Computed values

crystal & symmetry & functional & result & lab value \\
\hline
CdCu$_{2}$SeSnTe$_{3}$ & Cm, monoclinic & MACE-MPA-0 (machine-learned potential) & shear modulus (Hill average) 15.49 GPa; Young's modulus (Hill average) 41.49 GPa; Poisson's ratio (Hill average) 0.339; longitudinal speed of sound in a polycrystal 3.333 km/s; transverse speed of sound in a polycrystal 1.645 km/s; elastic Debye temperature 177.5 K & - \\
TlGa3Al2P6 & P3m1 & GFN1-xTB (tight binding) & shear modulus (Hill average) 31.73 GPa; Young's modulus (Hill average) 81.44 GPa; elastic constant C11 106.3 GPa; elastic constant C12 45.08 GPa; elastic constant C13 32.38 GPa; elastic constant C33 132.2 GPa & - \\
CuMgRuSi & F$\bar{4}$3m, cubic & SevenNet-0 (machine-learned potential) & shear modulus (Hill average) 25.42 GPa; Young's modulus (Hill average) 72.72 GPa; elastic constant C11 222.3 GPa; elastic constant C12 149.9 GPa; elastic constant C44 20.00 GPa; Poisson's ratio (Hill average) 0.430 & - \\
Cu$_{4}$Si$_{2}$Ti$_{3}$ & P$\bar{6}$2m, hexagonal & MACE-MPA-0 (machine-learned potential) & shear modulus (Hill average) 62.79 GPa; Young's modulus (Hill average) 163.9 GPa; elastic constant C11 219.5 GPa; elastic constant C12 90.70 GPa; elastic constant C13 118.7 GPa; elastic constant C33 170.4 GPa & - \\
CaClNSr & P$\bar{3}$m1, trigonal & DFT-PBEsol & shear modulus (Hill average) 34.66 GPa; Young's modulus (Hill average) 86.69 GPa; elastic constant C11 113.0 GPa; elastic constant C12 36.57 GPa; elastic constant C13 28.33 GPa & - \\
Sr4MgAsP7 & Cm & PET-OMAD-S (machine-learned potential) & shear modulus (Hill average) 32.41 GPa; Young's modulus (Hill average) 79.51 GPa; highest zone-centre vibration of the computed cell 471.9 cm⁻¹; energy of mixing from Sr5AsP7 and Mg5AsP7 in the Cm structure 5.612 meV/atom; Poisson's ratio (Hill average) 0.227; longitudinal speed of sound in a polycrystal 5.108 km/s & - \\
Cu$_{2}$Lu$_{2}$S$_{3}$Se$_{3}$Sr$_{2}$ & Cm, monoclinic & PET-OMAD-S (machine-learned potential) & shear modulus (Hill average) 31.78 GPa; Young's modulus (Hill average) 79.89 GPa; highest zone-centre vibration of the computed cell 286.2 cm⁻¹; energy of mixing from SrLuCuSe3 and SrLuCuS3 in the Cmcm structure 0.340 meV/atom; Poisson's ratio (Hill average) 0.257; longitudinal speed of sound in a polycrystal 3.936 km/s & - \\
CdFe$_{2}$PSi & I4mm, tetragonal & MACE-MPA-0 (machine-learned potential) & shear modulus (Hill average) 28.90 GPa; Young's modulus (Hill average) 80.62 GPa; elastic constant C11 206.9 GPa; elastic constant C12 107.3 GPa; elastic constant C13 88.89 GPa; elastic constant C33 174.8 GPa & - \\
AsLi$_{4}$P$_{3}$Zn$_{4}$ & Cm, monoclinic & MACE-MPA-0+D3(BJ) (machine-learned potential) & shear modulus (Hill average) 35.63 GPa; Young's modulus (Hill average) 92.61 GPa; highest zone-centre vibration of the computed cell 361.9 cm⁻¹; energy of mixing from LiZnAs and LiZnP in the P63mc structure 2.320 meV/atom; Poisson's ratio (Hill average) 0.300; longitudinal speed of sound in a polycrystal 5.441 km/s & - \\
BiS$_{6}$Sb$_{3}$ & Pm, monoclinic & rVV10 & shear modulus (Hill average) 16.87 GPa; Young's modulus (Hill average) 42.48 GPa; Poisson's ratio (Hill average) 0.259 & - \\
AgCaCdSi$_{2}$ & I$\bar{4}$m2, tetragonal & MACE-MPA-0 (machine-learned potential) & shear modulus (Hill average) 29.42 GPa; Young's modulus (Hill average) 77.17 GPa; elastic constant C11 113.6 GPa; elastic constant C12 31.79 GPa; elastic constant C13 50.79 GPa; elastic constant C33 125.8 GPa & - \\
In6P3SbAs2 & Cm & DFT-PBEsol & shear modulus (Hill average) 26.93 GPa; Young's modulus (Hill average) 69.84 GPa; Poisson's ratio (Hill average) 0.297; Vickers hardness (empirical estimate) 4.067 GPa; longitudinal speed of sound in a polycrystal 4.208 km/s; transverse speed of sound in a polycrystal 2.263 km/s & - \\
Sc3Ni2Zn & P4/mmm & DFT-PBEsol & shear modulus (Hill average) 48.72 GPa; Young's modulus (Hill average) 126.7 GPa; elastic constant C11 167.4 GPa; elastic constant C12 83.82 GPa; elastic constant C13 72.95 GPa; elastic constant C33 158.1 GPa & - \\
BIMg$_{2}$N$_{2}$ & C2/c, monoclinic & MACE-MPA-0 (machine-learned potential) & shear modulus (Hill average) 31.87 GPa; Young's modulus (Hill average) 80.52 GPa; Poisson's ratio (Hill average) 0.263; longitudinal speed of sound in a polycrystal 5.368 km/s; transverse speed of sound in a polycrystal 3.043 km/s; elastic Debye temperature 390.0 K & - \\
MgO$_{3}$Si & R3c, rhombohedral & rigid-ion Morse (force field) & shear modulus (Hill average) 93.40 GPa; Young's modulus (Hill average) 243.8 GPa; elastic constant C11 423.3 GPa; elastic constant C12 174.6 GPa; elastic constant C13 97.68 GPa; elastic constant C33 324.2 GPa & MgO3Si (orthorhombic perovskite, Pnma): shear modulus = 184 GPa; MgO3Si (phase not stated): Young's modulus = 90 GPa (ceramic) \\
Cl$_{6}$NaV & R$\bar{3}$, rhombohedral & DFT-PBEsol & shear modulus (Hill average) 3.11 GPa; Young's modulus (Hill average) 8.02 GPa; elastic constant C11 6.81 GPa; elastic constant C12 2.72 GPa; elastic constant C13 5.14 GPa & - \\
BGaP$_{2}$ & Pmc2$_{1}$, orthorhombic & PET-OMAD-S (machine-learned potential) & shear modulus (Hill average) 75.43 GPa; Young's modulus (Hill average) 185.0 GPa; Poisson's ratio (Hill average) 0.226; Vickers hardness (empirical estimate) 11.39 GPa; longitudinal speed of sound in a polycrystal 7.444 km/s; transverse speed of sound in a polycrystal 4.428 km/s & - \\
F$_{2}$OSeY$_{2}$ & R$\bar{3}$m, rhombohedral & SevenNet-l3i5 (machine-learned potential) & shear modulus (Hill average) 45.43 GPa; Young's modulus (Hill average) 119.0 GPa; elastic constant C11 174.4 GPa; elastic constant C12 93.56 GPa; elastic constant C13 60.45 GPa; elastic constant C33 162.5 GPa & - \\
AuBiSn & F$\bar{4}$3m, cubic & MACE-MPA-0 (machine-learned potential) & shear modulus (Hill average) 6.09 GPa; Young's modulus (Hill average) 17.63 GPa; elastic constant C11 77.52 GPa; elastic constant C12 44.61 GPa; elastic constant C44 2.66 GPa; Poisson's ratio (Hill average) 0.447 & - \\
Cs$_{2}$IN$_{3}$ & P4/mbm, tetragonal & DFT-PBEsol & shear modulus (Hill average) 8.43 GPa; Young's modulus (Hill average) 21.30 GPa; elastic constant C11 27.04 GPa; elastic constant C12 10.45 GPa; elastic constant C13 9.12 GPa & - \\
As$_{3}$Cd$_{2}$NSn$_{2}$ & C2, monoclinic & DFT-PBEsol & shear modulus (Hill average) 24.80 GPa; Young's modulus (Hill average) 66.01 GPa; Poisson's ratio (Hill average) 0.331; longitudinal speed of sound in a polycrystal 4.029 km/s; transverse speed of sound in a polycrystal 2.026 km/s; elastic Debye temperature 234.2 K & - \\
La2AgAuO6 & Pm & MACE-MPA-0 (machine-learned potential) & shear modulus (Hill average) 41.65 GPa; Young's modulus (Hill average) 110.0 GPa; highest zone-centre vibration of the computed cell 598.0 cm⁻¹; Poisson's ratio (Hill average) 0.321; longitudinal speed of sound in a polycrystal 4.646 km/s; transverse speed of sound in a polycrystal 2.388 km/s & - \\
ZrTa3Si2 & Fmm2 & PET-OMat-S (machine-learned potential) & shear modulus (Hill average) 106.1 GPa; Young's modulus (Hill average) 266.5 GPa; Poisson's ratio (Hill average) 0.256; longitudinal speed of sound in a polycrystal 5.352 km/s; transverse speed of sound in a polycrystal 3.064 km/s; elastic Debye temperature 394.8 K & - \\
HfSeTe & F$\bar{4}$3m, cubic & DFT-PBEsol & shear modulus (Hill average) 20.10 GPa; Young's modulus (Hill average) 50.92 GPa; elastic constant C11 58.51 GPa; elastic constant C12 25.27 GPa; elastic constant C44 22.83 GPa; Poisson's ratio (Hill average) 0.267 & - \\
SiTiZr & I4/mmm, tetragonal & MACE-MPA-0 (machine-learned potential) & shear modulus (Hill average) 76.79 GPa; Young's modulus (Hill average) 192.9 GPa; elastic constant C11 183.9 GPa; elastic constant C12 106.7 GPa; elastic constant C13 86.19 GPa; elastic constant C33 269.7 GPa & - \\
GeO$_{7}$Sc$_{2}$Ti & Cm, monoclinic & DFT-r2SCAN & shear modulus (Hill average) 55.73 GPa; Young's modulus (Hill average) 148.7 GPa; highest zone-centre vibration of the computed cell 955.4 cm⁻¹; Poisson's ratio (Hill average) 0.334; longitudinal speed of sound in a polycrystal 7.684 km/s; transverse speed of sound in a polycrystal 3.838 km/s & - \\
BMg$_{3}$N$_{3}$ & P4/mmm, tetragonal & rVV10 & shear modulus (Hill average) 54.95 GPa; Young's modulus (Hill average) 142.5 GPa; elastic constant C11 274.1 GPa; elastic constant C12 16.35 GPa; elastic constant C13 50.49 GPa & - \\
CuNiTa & P$\bar{6}$m2, hexagonal & EAM (force field) & shear modulus (Hill average) 53.87 GPa; Young's modulus (Hill average) 143.9 GPa; elastic constant C11 208.2 GPa; elastic constant C12 100.4 GPa; elastic constant C13 98.69 GPa; elastic constant C33 319.9 GPa & - \\
BiCu$_{2}$LaO$_{2}$S$_{2}$ & P4mm, tetragonal & SevenNet-l3i5 (machine-learned potential) & shear modulus (Hill average) 22.02 GPa; Young's modulus (Hill average) 59.74 GPa; elastic constant C11 132.8 GPa; elastic constant C12 44.71 GPa; elastic constant C13 46.51 GPa; elastic constant C33 92.15 GPa & - \\
CuGa$_{5}$Y & P4/mmm, tetragonal & SevenNet-l3i5 (machine-learned potential) & shear modulus (Hill average) 21.36 GPa; Young's modulus (Hill average) 58.54 GPa; elastic constant C11 101.2 GPa; elastic constant C12 53.54 GPa; elastic constant C13 64.83 GPa; elastic constant C33 112.2 GPa & - \\
KLiNaSb & R3m, rhombohedral & DFT-PBEsol & shear modulus (Hill average) 9.93 GPa; Young's modulus (Hill average) 24.11 GPa; elastic constant C11 43.73 GPa; elastic constant C12 8.69 GPa; elastic constant C13 3.31 GPa & - \\
CdHg3Zn2Se6 & P3m1 & PET-MAD-S 1.6 (machine-learned potential) & shear modulus (Hill average) 17.40 GPa; Young's modulus (Hill average) 46.82 GPa; elastic constant C11 71.42 GPa; elastic constant C12 39.88 GPa; elastic constant C13 35.10 GPa; elastic constant C33 92.48 GPa & - \\